CsLuW2O8 (space group P2/c); DFT-r2SCAN; nearest-neighbour bond length d(W–O) 1.73 Å; nearest-neighbour bond length d(Lu–O) 2.26 Å; nearest-neighbour bond length d(Cs–O) 3.09 Å
KAgNpS3 (space group Cmcm); DFT-r2SCAN; 1D u_rms(K) at 0 K 0.073 Å; 1D u_rms(Ag) at 0 K 0.046 Å; 1D u_rms(Np) at 0 K 0.031 Å; 1D u_rms(S) at 0 K 0.053 Å